Calculated properties

Task: estimate the r²SCAN+rVV10 result for the band of the bend of OH bonded to Si (mixed with the Si-O stretch of OH bonded to Si; motion of the slab's own bonds; one mode per cell) at the reacting site before the step O-H* + Hf(MeCp)2Me(OMe) → O-Hf(MeCp)2Me* + MeOH on α-cristobalite SiO2(101) surface with 4.9 single silanol groups per nm² (slab model with a cell area of 1.6 nm²) (remark: not checked against measurements).
Answer: IR band intensity per simulation cell (electric field along the surface normal) 5.8 km/mol